formula & symmetry & case & functional & remark & substitution energy [eV] \\
\hline
SnTeS$_{4}$ & - & Bi$_\text{Sn}$ defect in a sheet, 1 of 12 replaced & MACE-MPA-0 (machine-learned potential) & - & 0.7 \\
cubic CaAgRhH$_{6}$ & F-43m, cubic & Mn$_\text{Rh}$ defect, 1 of 4 replaced & LDA & doubtful: it includes the strain energy of another functional's geometry & 2.4 \\
Ti$_{2}$AlN MAX phase & - & Na$_\text{Ti}$ defect, 1 of 16 replaced & HSE06 & doubtful: it includes the strain energy of another functional's geometry & 3.5 \\
TiCu2Al & Fm-3m & Zn substituting for Ti, 1 in 8 & r²SCAN & - & 1.1 \\